DFT results

monoclinic ordered In0.125Al0.875N (space group Cm, #8), Sn_Al, ordered alloy, Wyckoff position 2a, coordinated by 4 N at an average distance of 1.91 Å
functional: HSE06
nearest-neighbor Sn-N distance (charge state +1): 2.02 angstrom
Sn displacement from the ideal lattice site, charge state +1: 0.00 angstrom
nearest-neighbor Sn-N distance (charge state -1): 2.15 angstrom
Sn displacement from the ideal lattice site, charge state -1: 0.16 angstrom